Q: What does DFT (PBEsol) give for the (11-20) surface of YRu3B2 (P6/mmm)?
A: The work function Φ is 4.14 eV.